- rhodium metal (Rh) (Fm-3m), zinc on a rhodium site at a coherent twin boundary (CTB) on (111): PBEsol on r²SCAN geometries (remark: not checked against measurements) E_seg at the site nearest the fault plane, negative for binding -0.089 eV
- substitutional Ge at the Co site 0.1 Å below the Co/Si-terminated CoSi(100) surface: r²SCAN+rVV10 on rescaled rev-vdW-DF2 geometries (remark: the same calculation in rev-vdW-DF2 missed its lab check on pure metals; the slab may have a lower magnetic state) solute segregation energy (zero at the corresponding site 4.3 Å deep, negative where this site is more stable) -3.29 eV
- iridium (Ir) (Fm-3m), Te_Ir at the (111) intrinsic stacking fault: PBEsol on r²SCAN geometries (remark: not checked against measurements) E_seg at the site nearest the fault plane, negative for binding -0.309 eV
- nickel monoaluminide (NiAl) (Pm-3m), zirconium on an aluminum site at an antiphase domain boundary lying on (110), shift vector 1/2[1-11], laterally offset from the ideal fault structure: r²SCAN (remark: not checked against measurements) E_seg at the site nearest the fault plane, negative for binding -0.286 eV
- copper (Cu) (Fm-3m), iridium on a copper site at a coherent twin boundary (CTB) on (111): r²SCAN (remark: not checked against measurements) E_seg at the site nearest the fault plane, negative for binding 0.011 eV, ΔE_seg (most favorable site near the fault, negative = segregation favored) -0.012 eV
- ruthenium (Ru) (Fm-3m), silver on a ruthenium site at a coherent twin boundary (CTB) on (111): r²SCAN (remark: not checked against measurements; the reference site may not be converged) E_seg at the site nearest the fault plane, negative for binding 0.343 eV, ΔE_seg (most favorable site near the fault, negative = segregation favored) -0.092 eV
- zinc selenide (ZnSe) (F-43m), I_Se at the (111) intrinsic stacking fault, in the q = +1 charge state: r²SCAN (remark: not checked against measurements) dopant segregation energy at the site closest to the fault plane, taken from the side of the polar fault with the lower dopant energy, negative values meaning segregation is favored -0.013 eV, dopant segregation energy at the most favorable site near the fault, taken from the side of the polar fault with the lower dopant energy, negative values meaning segregation is favored -0.015 eV
- GaN (P63mc), P on N's site at the inversion domain boundary of the type IDB* on (10-10), charge 0: r²SCAN (remark: not checked against measurements) E_seg at the site nearest the fault plane, negative for binding 0.187 eV, ΔE_seg (most favorable site near the fault, negative = segregation favored) -0.017 eV
- F in place of one Si atom 0.6 Å below the Ni-terminated δ-Ni2Si(100) surface, axes b < a < c, F relaxes off the site: RPBE on rescaled rev-vdW-DF2 geometries (remark: the same calculation in rev-vdW-DF2 missed its lab check on pure metals) solute segregation energy (zero at the corresponding site 3.5 Å deep, negative where this site is more stable) -2.17 eV
- germanium (Ge) (Fd-3m), indium on a germanium site at a coherent twin boundary (CTB) on (111), charge state 0, with its electron or hole retained, as under heavy doping: r²SCAN (VASP) (remark: not checked against measurements) E_seg at the site nearest the fault plane, negative for binding -0.043 eV
- ruthenium aluminide (RuAl) (Pm-3m), Ru-site Ta at the (110) generalized stacking fault, at the energy maximum along the [001] slip path,: r²SCAN (remark: not checked against measurements; this method probably overstates the magnetism; the straight path's top, though a path that relaxes sideways is lower) E_seg at the site nearest the fault plane, negative for binding 0.141 eV, ΔE_seg (most favorable site near the fault, negative = segregation favored) -0.104 eV
- single O-for-Rh substitution 2.3 Å under the mixed Al–Rh termination of RhAl(110), optimized geometry has O off its nominal site: BEEF-vdW on rescaled rev-vdW-DF2 geometries (remark: the same calculation in rev-vdW-DF2 missed its lab check on pure metals; metastable, as the impurity lies over 1 eV lower away from the site; reference state: run without spin, though it may be magnetic) solute segregation energy (zero at the corresponding site 4.3 Å deep, negative where this site is more stable) -0.48 eV